Computed values

When Sr2Mg4BiSb3 (Amm2) is calculated with PBEsol (remark: doubtful: the cell and its end members may not have kept one structure), the enthalpy of mixing ΔH_mix from the I4/mmm end members SrMg2Bi2 and SrMg2Sb2 is 0.893 meV/atom.